Computed values

[r²SCAN] Fe3Sn2Ge (P6/mmm): stiffness matrix element C11 = 190 GPa, stiffness matrix element C12 = 90.3 GPa, stiffness matrix element C13 = 42.1 GPa, stiffness matrix element C33 = 197 GPa, stiffness matrix element C44 = 46.9 GPa
[r²SCAN] MgV4S8 (P-1): stiffness matrix element C11 = 159 GPa, stiffness matrix element C12 = 38.7 GPa, stiffness matrix element C13 = 24.8 GPa, stiffness matrix element C22 = 158 GPa, stiffness matrix element C23 = 25.3 GPa, stiffness matrix element C33 = 74.0 GPa
[r²SCAN] SrAg2GeSeS3 (P1, no. 1): stiffness matrix element C44 = 19.5 GPa, stiffness matrix element C55 = 18.2 GPa, stiffness matrix element C66 = 16.6 GPa, stiffness matrix element C14 = -6.0 GPa, stiffness matrix element C15 = 6.9 GPa, stiffness matrix element C16 = -5.4 GPa
[r²SCAN] La2ScVS6 (P2_1/c, no. 14): stiffness matrix element C11 = 103 GPa, stiffness matrix element C12 = 71.6 GPa, stiffness matrix element C13 = 54.4 GPa, stiffness matrix element C22 = 123 GPa, stiffness matrix element C23 = 58.2 GPa, stiffness matrix element C33 = 144 GPa
[r²SCAN] Ti8TaBi2 (C2/m): stiffness matrix element C11 = 195 GPa, stiffness matrix element C12 = 76.3 GPa, stiffness matrix element C13 = 47.7 GPa, stiffness matrix element C22 = 206 GPa, stiffness matrix element C23 = 79.7 GPa, stiffness matrix element C33 = 201 GPa
[r²SCAN] Sc4GaSnC2 (P-6m2): stiffness matrix element C11 = 202 GPa, stiffness matrix element C12 = 61.2 GPa, stiffness matrix element C13 = 35.5 GPa, stiffness matrix element C33 = 215 GPa, stiffness matrix element C44 = 58.5 GPa
[r²SCAN+rVV10] C22H26Br2N2O2 (P-1, no. 2): stiffness matrix element C24 = -1.7 GPa, stiffness matrix element C25 = 0.7 GPa, stiffness matrix element C26 = 1.8 GPa, stiffness matrix element C34 = -11.6 GPa, stiffness matrix element C35 = -6.2 GPa, stiffness matrix element C36 = 3.3 GPa
[r²SCAN] Ba2CrPaS6 (P2_1/c, no. 14): stiffness matrix element C46 = -0.2 GPa
[r²SCAN] NiIr3 (I4/mmm, no. 139): stiffness matrix element C11 = 493 GPa, stiffness matrix element C12 = 245 GPa, stiffness matrix element C13 = 242 GPa, stiffness matrix element C33 = 524 GPa, stiffness matrix element C44 = 215 GPa, stiffness matrix element C66 = 210 GPa
[r²SCAN] Ca2Pd2In (C2/c, no. 15): stiffness matrix element C11 = 102 GPa, stiffness matrix element C12 = 42.2 GPa, stiffness matrix element C13 = 55.0 GPa, stiffness matrix element C22 = 91.8 GPa, stiffness matrix element C23 = 45.3 GPa, stiffness matrix element C33 = 100 GPa
[r²SCAN+rVV10] Ag2SiTe2Se (Cmc2_1, no. 36): stiffness matrix element C44 = 10.4 GPa, stiffness matrix element C55 = 14.0 GPa, stiffness matrix element C66 = 13.2 GPa
[r²SCAN] TaNbB2 (Amm2, no. 38): stiffness matrix element C11 = 568 GPa, stiffness matrix element C12 = 180 GPa, stiffness matrix element C13 = 133 GPa, stiffness matrix element C22 = 520 GPa, stiffness matrix element C23 = 149 GPa, stiffness matrix element C33 = 568 GPa
[r²SCAN] Sr2Pt4Zn3Si (P-4m2): stiffness matrix element C11 = 140 GPa, stiffness matrix element C12 = 69.6 GPa, stiffness matrix element C13 = 99.9 GPa, stiffness matrix element C33 = 145 GPa, stiffness matrix element C44 = 35.3 GPa, stiffness matrix element C66 = 15.9 GPa
[r²SCAN] ZnCr2Se4 (Fd-3m): stiffness matrix element C11 = 117 GPa, stiffness matrix element C12 = 59.4 GPa, stiffness matrix element C44 = 45.2 GPa
[r²SCAN] Zr2Ti2Zn (C2/c): stiffness matrix element C11 = 146 GPa, stiffness matrix element C12 = 83.6 GPa, stiffness matrix element C13 = 78.0 GPa, stiffness matrix element C22 = 132 GPa, stiffness matrix element C23 = 53.0 GPa, stiffness matrix element C33 = 163 GPa
[r²SCAN+U] Zn2FeTeO6 (P1): stiffness matrix element C44 = 43.3 GPa, stiffness matrix element C55 = 39.2 GPa, stiffness matrix element C66 = 67.0 GPa, stiffness matrix element C14 = -4.2 GPa, stiffness matrix element C15 = 15.1 GPa, stiffness matrix element C16 = -5.2 GPa